Calculated properties

Within HSE06, the (100) monoclinic YAgS2 surface [C2/m, monoclinic] (slab thickness = 13.0 Å) is found to have an electron affinity χ of 2.41 eV. An ultrathin sheet of monoclinic In5GaTeSe5 [Cm, monoclinic] (number of layers: 1) was studied in HSE06+D3 (remark: doubtful), where its electron affinity χ equals 4.03 eV.